First-principles data

With r2SCAN, we obtain for Sc$_2$RhPt$_9$ (#123) a bandwidth of spin-wave excitations of 229 meV.